Simulation summary

At the DD-PBE0 on HSE06 geometries level, a Pt-for-Si substitution in β-carborundum (3C polytype, charge 0, spin 1, about Cs symmetry, nucleus: C with 4 Si at 1.88 to 1.89 Å, 4.76 Å from the atom with the most spin, mean of 4 alike, the higher in isotropic coupling's size of 2 such) (remark: the ground state is unsure) shows a ¹³C isotropic hyperfine parameter a_iso of 5.46 MHz, a ¹³C anisotropic hyperfine parameter b (A∥ = a + 2b) of 0.77 MHz and an integrated spin magnetization in the atom's Voronoi volume of 0.014 electrons.